A neutral vacancy on the Hf sublattice (4-fold site) in Hf5Sb3 (Fmmm) (Hf-rich case, periodic cell with 32 atoms) was studied in PBEsol, where its defect formation energy equals 1.09 eV.